Compound	Space group	Method	Calculated smallest direct gap [eV]
GeHf5N8	I-4	TPSS	1.824